DFT results

PBEsol run on LiAgB₂C₂ (space group P3̄m1) finished: formation energy = 0.02 eV per atom